| Formula | Space group | Case | Theory | Result |
|---|---|---|---|---|
| monoclinic Nb<sub>3</sub>VO<sub>10</sub> | No. 14 | - | HSE06 | theoretical least direct gap 3.10 eV |
| CaTiN2 | Pmmn | - | r²SCAN | bulk modulus 131 GPa |
| rhombohedral KScTeS | No. 160 | - | r2SCAN+rVV10 | volume 27 Å³ per atom |
| monoclinic Ag<sub>2</sub>Ge<sub>13</sub>O<sub>24</sub> | No. 14 | - | r²SCAN | density 6.28 g/cm³; energy above competing phases 37 meV/atom; cohesive energy 4.83 eV/atom; states at Fermi level 0.02 per eV per atom |
| orthorhombic BaCaGeO<sub>4</sub> | No. 62 | - | PBEsol, at the ground state's structure | estimated depth of Ce³⁺'s 5d level below the conduction band 0.23 eV |
| CdSnTe2 | R3m | (02-21) surface | r2SCAN+rVV10 | surface energy 0.3 J/m² |
| trigonal Ta<sub>2</sub>PdC | No. 164 | (0001) slab | r²SCAN | work function 4.0 eV |
| tetragonal ordered Ag<sub>2</sub>Te<sub>0.5</sub>Se<sub>2.5</sub> | No. 87 | (001) slab | r²SCAN | adsorption energy of H by r2SCAN -0.16 eV; adsorption energy of OOH by r2SCAN 4.16 eV; adsorption energy of H less that of OOH by r2SCAN -4.32 eV |